We ran HSE on P on Si's site next to interstitial H in alpha-quartz SiO2 (P3221) (charge +1, spin 1/2, about C1 symmetry, nucleus: O with 2 Si at 1.61 to 1.63 Å, 2.85 Å from the atom with the most spin) (remark: this charge is never the stable one) and found that its principal ¹⁷O hyperfine value (smallest in size) is -3.12 MHz, its principal ¹⁷O hyperfine value (middle in size) is -3.19 MHz, its principal ¹⁷O hyperfine value (largest in size) is -9.30 MHz and its core-polarization part of the isotropic ¹⁷O hyperfine coupling is 1.29 MHz.
We ran r2SCAN+rVV10 on the reaction Si3H8(g) + H* → SiH3* + Si2H6(g) (exchange with a surface group; the molecule's Si atom gives one of its own H atoms to the leaving group, and takes the surface's) at a surface Si atom on H-covered Si(111) (1.15 nm² cell) (remark: not checked against measurements) and found that its adsorption energy before reaction (negative if bound) is -0.28 eV, its reaction energy (from the separated reactants to the separated products) is -0.24 eV, its reaction energy (from the separated reactants to the adsorbed products, before desorption) is -0.48 eV and its desorption energy of the gaseous product is 0.24 eV.
We ran r2SCAN+rVV10 on Si2H6 adsorbed on bare θ-TaN(0001), ending in Ta (molecular adsorbate, areal density 1.12 nm⁻²) (remark: partly dissociated, with a bond stretched by over 18%; the surface is metastable, as it has a lower form; at best metastable, as a reacted form is lower in r2SCAN+rVV10) and found that its shortest bond from adsorbate Si to surface Ta is 2.56 Å, its shortest bond from adsorbate H to surface Ta is 1.90 Å, its largest change in Si-Si bond length on adsorption is 0.582 Å and its largest change in Si-H bond length on adsorption is 0.202 Å.
When perovskite (SrHfO3)_8 containing 2 substitutional Ca at Sr positions (one quasi-random atomic arrangement, vanishing stress tensor, symmetry P21/m, pseudo-cubic axes a, b, c from shortest to longest) is calculated with r2SCAN+rVV10 (remark: this method missed its lab check), the soft-mode frequency along a is 196 cm-1, the soft-mode frequency along b is 131 cm-1, the soft-mode frequency along c is 224 cm-1, the soft-mode share of the ionic permittivity along a is 0.17, the soft-mode share of the ionic permittivity along b is 0.19 and the soft-mode share of the ionic permittivity along c is 0.23.